Computed values

| formula | system | method | remark | position of the vertical -1 → 0 level above the top of the valence band of Si<sub>0.5</sub>Ge<sub>0.5</sub> [eV] | E(q = 0, geometry of q = -1) − E(q = 0, relaxed geometry) [eV] | ΔQ (0/-1) [amu^½ Å] |
|---|---|---|---|---|---|---|
| interstitial H near the interface of SiO2 on relaxed Si0.5Ge0.5(001) | 8.6-Å depth in Si<sub>0.5</sub>Ge<sub>0.5</sub> relative to interface 1, 2 Si first neighbours at q = +1 versus 1 at q = -1 | DFT-HSE06 | one site in one model; a metastable level; this method missed its lab check; includes rebonding | -0.16 | 0.25 | 6.6 |